Simulation summary

1. Zn2GaTi2N5 (Cc, #9): r2SCAN meta-GGA formation energy -0.96 eV per atom
2. Y2ScAlO6 (P42): r2SCAN meta-GGA density 5.10 g/cm³, energy above competing phases 88 meV/atom, cohesive energy 6.97 eV/atom
3. Fm-3m NaCl(110) grown on Pnma SrTa2O6(100): r²SCAN+rVV10 with HSE06 band edges valence offset (film less substrate) -0.0965 eV, conduction offset (film less substrate) 1.79 eV
4. Fm-3m KF(100) grown on 4H SiC(11-20): r²SCAN+rVV10 with HSE06 band edges valence offset (film less substrate) -5.57 eV, conduction offset (film less substrate) -0.317 eV
5. Im-3m W(110)/R3m InGaZnO4(11-20) contact: r²SCAN+rVV10 with HSE06 band edges (remark: this method failed a lab check: a barrier's change between two metals on one substrate) electron barrier -0.168 eV, hole barrier 3.15 eV
6. Fm-3m NaBr(110)/P-4m2 InGaAs2(100) [zincblende (110)] junction, coincidence cell 2: r²SCAN+rVV10 work of separation 0.677 J/m², shortest distance across 2.85 Å, interface dipole -0.836 eV
7. Fm-3m Co2FeAl(110)/Pn-3m SiC2N4(110) junction: r²SCAN+rVV10 (remark: this method failed a lab check: work of separation) work of separation 0.380 J/m²
8. monolayer SnS in contact with TiS2: r²SCAN+rVV10 unrelaxed work of separation 0.406 J/m², spacing 2.96 Å, work function of the contact 5.92 eV, change of vacuum level on adding the sheet -0.949 eV
9. Fm-3m NaCl(100) on I-4 ZnAl2Te4(100): r²SCAN+rVV10 work of separation 0.110 J/m², shortest distance across 3.35 Å, interface dipole 0.0179 eV
10. HfSi (Cmcm, #63): r2SCAN meta-GGA shear modulus 102 GPa, Young's modulus 253 GPa
11. Ti3N2 (Immm, #71): r²SCAN+rVV10 shear modulus 135 GPa, Young's modulus 337 GPa
12. Si0.6875Ge0.3125/Si0.3125Ge0.6875 on Si(110): HSE06+SOC electron barrier from the first layer into the second 0.0468 eV, hole barrier from the first layer into the second -0.402 eV, calculated first layer's gap 0.848 eV, calculated second layer's gap 0.492 eV
13. KY3ThCoNi2C9 (Pc, #7): r2SCAN meta-GGA calculated band gap 0.00 eV
14. MnTi3N4 (Pm-3m): r2SCAN meta-GGA bulk modulus 266 GPa
15. P63/mmc SrIn2P2(0001)/I41/amd LuVO4(100) junction: r²SCAN+rVV10 work of separation 0.836 J/m², shortest distance across 2.12 Å, interface dipole -1.02 eV
16. β-Ga2O3/β-Al0.75In0.25GaO3 on β-Ga2O3(010): a dielectric-dependent hybrid+SOC electron barrier from the first layer into the second 0.518 eV, calculated first layer's gap 5.04 eV, calculated second layer's gap 5.54 eV
17. monolayer PdSe2 in contact with Cd(10-10): r²SCAN+rVV10 change of vacuum level on adding the sheet 0.420 eV
18. I41/amd CaCrO4(100)/P21/m V2O5(001) junction: r²SCAN+rVV10 work of separation 0.360 J/m², shortest distance across 2.55 Å, interface dipole 0.422 eV
19. Ru(0001)/In2O3(110) (bixbyite structure): r²SCAN+rVV10 with HSE06 band edges electron barrier -0.221 eV
20. P21 HfZrO4(001) [ferroelectric hafnia (100)]/P-31m SrSb2O6(10-12) junction: r²SCAN+rVV10 work of separation 1.61 J/m², shortest distance across 1.91 Å, interface dipole 0.370 eV
21. Pm-3m TmMg(110)/Pmc21 AlGaN2(100) [wurtzite (11-20)] contact, coincidence cell 3: r²SCAN+rVV10 with HSE06 band edges (remark: this method failed a lab check: a barrier's change between two metals on one substrate; 4f levels left out) electron barrier 1.78 eV, hole barrier 2.61 eV
22. 4H-SiC channel with an amorphous Si0.6La0.4O1.1N0.47 dielectric: r²SCAN with hybrid band edges (remark: a learned potential made the glass) hole barrier 0.589 eV
23. P-6m2 NbN(10-12) on Fm-3m CaS(100), fit 2: r²SCAN+rVV10 with HSE06 band edges (remark: this method failed a lab check: a barrier's change between two metals on one substrate) electron barrier 0.761 eV, hole barrier 2.63 eV
24. Fm-3m LiI(100)/I4/mcm SrS2(112) junction, coincidence cell 3: r²SCAN+rVV10 work of separation 0.510 J/m², shortest distance across 2.43 Å, interface dipole 0.622 eV